formula & space group & functional & remark & E$_{form}$ [eV/atom] \\
\hline
CaZn5Se2Te4 & P3m1 & PET-OMat-S (machine-learned potential) & - & -0.64 \\
double perovskite Ca$_{2}$MgWO$_{6}$ & - & DFT (PBEsol) & - & -2.87 \\
Cd$_{5}$S$_{4}$Te & I$\bar{4}$ & r2SCAN meta-GGA & - & -0.73 \\
Fe6CoGe & P4/mmm & r2SCAN meta-GGA & doubtful: it includes the strain energy of another functional's geometry & -0.07 \\
strontium tin fluoride (SrSnF$_{6}$) & R$\bar{3}$m & DFT (PBEsol) & - & -3.04 \\
InPF$_{6}$ & R$\bar{3}$ & r2SCAN meta-GGA & - & -2.62 \\
intermetallic Y$_{2}$Ni$_{4}$In$_{3}$ & P$\bar{3}$m1 & HSE06 hybrid DFT & doubtful: it includes the strain energy of another functional's geometry & -0.40 \\
lanthanum molybdenum oxide (LaMoO$_{4}$) & C2/c & DFT (PBEsol) & - & -2.73 \\
europium nickel antimonide (EuNi$_{4}$Sb$_{2}$) & I4/mcm & DFT (PBEsol) & - & -0.45 \\
Ag$_{2}$HgSiSeTe$_{3}$ & P1 & MACE-MPA-0 (machine-learned potential) & - & -0.10 \\
intermetallic Ti$_{12}$Cu$_{3}$Ni & I4/mmm & HSE06 hybrid DFT & - & -0.06 \\
intermetallic IrCu$_{6}$ & C2/m & r2SCAN meta-GGA & doubtful: it includes the strain energy of another functional's geometry & 0.05 \\